DFT results

gas-phase dissociation Nb(O)H(OiPr)2 → Nb(O)H(OiPr) + OiPr; r2SCAN-D4//ωB97X-D3(BJ) (remark: not checked against measurements); ΔE$_{diss}$(0 K): 4.85 eV
ordered Ga$_{0.875}$Al$_{0.125}$As [No. 216], interstitial Fe atom (Fe$_{\mathrm{i}}$), ordered alloy; r2SCAN with HSE06 band edges (remark: a lower state may be missing); E$_{ZPL}$ (hole capture, initial charge 0): 1.04 eV; reorganisation energy λ for hole capture by a centre of charge 0: 0.16 eV; mean phonon energy E$_{ph}$ for capture of a hole by the 0 charge state: 24 meV; lower bound on the Huang–Rhys factor S for hole capture in charge state 0: 6.6; classical NMP hole-capture barrier (initial charge state 0): 1.24 eV; photoluminescence linewidth at 300 K for recombination of a valence-band hole with the defect in charge state 0: 0.22 eV
one Al adatom at the A step of Co(0001), the step with a square microfacet; transition-state theory on r2SCAN+rVV10 with RPBE's prefactor (remark: this method missed its lab check on barriers); per-path rate constant for hopping along the foot of the step at 25 °C: 7.1e+08 s⁻¹; per-path rate constant for hopping along the foot of the step at 100 °C: 4.1e+09 s⁻¹; per-path rate constant for hopping along the foot of the step at 250 °C: 3.1e+10 s⁻¹; per-path rate constant for hopping along the foot of the step at 400 °C: 9.3e+10 s⁻¹
indium monophosphide, Be-O pair (Be$_{\mathrm{In}}$–O$_{\mathrm{P}}$), charge +2, atom: P with 1 O at 1.61 Å and 3 In at 2.55 to 2.60 Å, 1.6 Å from the defect; HSE06 ΔSCF on r2SCAN geometries (remark: such values missed their lab check, which had only other elements; one k-point can split like atoms by about 0.3 eV); P 2p XPS chemical shift relative to the defect-free host: 1.76 eV